Calculated properties

Task: estimate the HSEsol result for Yb2Ti2O7 [Fd-3m].
Answer: theoretical band gap 4.17 eV